DFT results

compound, space group, case, method, mean transverse strain [%]
cadmium metaarsenate, "P-31m, trigonal", +1.5% [0001] uniaxial strain, DFT (PBEsol), -0.235